crystal & system & functional & remark & result \\
\hline
cyclo[C(CHCH)CH(O)CHCHCHCH](ads) on Ru(101̄1) & - & optB88-vdW//rev-vdW-DF2 & the same calculation in rev-vdW-DF2 missed its lab check & formation energy relative to CH₄(g), H₂O(g) and H₂(g) 6.15 eV \\
Cp adsorbed on Mo(110) precovered with 11.4 O per nm² & in-plane cell area 1.75 nm² & rev-vdW-DF2 & this method missed its lab check on clean surfaces; the layer has a lower arrangement that the search missed & energy of formation from CH₄(g) and H₂(g) 4.44 eV \\